First-principles data

Q: What does transition-state theory on r2SCAN+rVV10 give for the reaction MoCl5 → MoCl4* + Cl* at a full inhibitor layer of (dimethylamino)trimethylsilane (bound by SiMe3(NMe2) → SiC3H9* + C2H6N*; 1.2 per nm²), less one molecule per cell, on W(110), with half a layer of O in threefold hollows (2×1) (1.70 nm² cell, gas at 10 Pa) (remark: not checked against measurements; from a constrained structure, not a true saddle; with estimated vibrations)?
A: The log10 of the pre-exponential factor for the reaction from the adsorbed state in s⁻¹ at 400 °C is 13.2 and the lg(k/s⁻¹) for the reaction starting from the adsorbed state, 400 °C is 9.2.

Q: What does transition-state theory on ωB97M-V//r2SCAN+rVV10 give for the reaction O-[C6H12BO2]* + HfCl4 → O-HfCl3* + [C6H12BO2]Cl at a full inhibitor layer of pinacolborane (bound by HBpin + H* → BC6H12O2* + H2; 3.3 per nm²), less one molecule per cell, on amorphous HfO2 with 6.7 OH per nm² (1.19 nm² cell, gas at 10 Pa) (remark: not checked against measurements; one patch of a glass that a learned potential made; with estimated vibrations)?
A: The log10(net TOF / s⁻¹) at 150 °C, without competing reactions is -4.0, the log10(net TOF / s⁻¹) at 250 °C, without competing reactions is -3.1 and the log10(net TOF / s⁻¹) at 350 °C, without competing reactions is -2.7.

Task: estimate the r2SCAN+rVV10 result for the reaction N-H* + MoOCl4 → N-MoCl4(OH)* on TiN(111) surface with 1 ML of NH at the lattice positions of the next N layer (0.93 nm² cell) (remark: this method missed its lab check on barriers).
Answer: transition-state level, with the zero of energy at the separated reactants -1.59 eV

Q: What does transition-state theory on r2SCAN+rVV10 give for the reaction Ru(PhEt)(Et-chd) → Ru(PhEt)* + Et-chd (with further changes of bonds; Ru(PhEt)(Et-chd) = (1-ethyl-1,4-cyclohexadiene)(ethylbenzene)ruthenium) on α-cristobalite SiO2(101) with 4.9 Si-H per nm² (1.63 nm² cell, gas at 10 Pa) (remark: this method missed its lab check on sticking probabilities; a lower path may exist; an upper limit; from a constrained structure, not a true saddle; other bonds change too; with estimated vibrations)?
A: The log10(net TOF / s⁻¹) at 150 °C, without competing reactions is -11.7, the log10(net TOF / s⁻¹) at 250 °C, without competing reactions is -9.6, the log10(net TOF / s⁻¹) at 350 °C, without competing reactions is -8.1 and the log10(net TOF / s⁻¹) at 450 °C, without competing reactions is -7.0.

Task: estimate the transition-state theory on optB88-vdW//r2SCAN+rVV10 result for the reaction RuO4 → RuO3* + O* at a full inhibitor layer of ethanethiol (bound by EtSH → C2H5S* + ½ H2; 6.3 per nm²) on bare Ru(0001) slab (1.57 nm² cell, gas at 10 Pa) (remark: not checked against measurements; each molecule is taken to wait as the bound ion; from a constrained structure, not a true saddle; the adsorbed precursor is ionized, so this holds only at about one per cell; the inhibitors move aside, over an unknown barrier; the rate leaves out the wait in a deeper state, so may be far too fast; the top may be a constrained point on the way into the layer; with estimated vibrations).
Answer: log10(net TOF / s⁻¹) at 350 °C, without competing reactions 2.3

Q: What does transition-state theory on rev-vdW-DF2//r2SCAN+rVV10 give for the reaction [CH3O3S]* + Ru(tmm)(CO)3 → [CH3O3S]Ru(tmm)(CO)2* + CO (Ru(tmm)(CO)3 = tricarbonyl(trimethylenemethane)ruthenium) at a full inhibitor layer of methanesulfonic acid (bound by MeSO3H → CH3SO3* + ½ H2; 5.4 per nm²) on bare Cu(111) (1.48 nm² cell, gas at 10 Pa) (remark: not checked against measurements; an unconfirmed saddle; the reference layer relaxed to a lower form; with estimated vibrations)?
A: The lg(k/s⁻¹) for the reaction starting from the adsorbed state, 250 °C is -5.8 and the log10 of the reaction probability per impingement at T = 250 °C is -20.4.